Computed values

Compound & Space group & Case & Theory & Remark & Principal ¹³⁹La hyperfine value (smallest in size) [MHz] & Principal ¹³⁹La hyperfine value (middle in size) [MHz] & Principal ¹³⁹La hyperfine value (largest in size) [MHz] \\
\hline
hexagonal La2O3 & P-3m1 & Y on La's site next to a vacancy of O, charge +1, spin 1/2, on the O site with 6 La at a mean 2.73 Å, about Cs symmetry, nucleus: La with 7 O at 2.35 to 2.78 Å, 6.14 Å from the atom with the most spin, mean of 2 alike & HSE06 hybrid DFT & the isotropic part lacks core polarization & 11.7 & 11.8 & 12.4 \\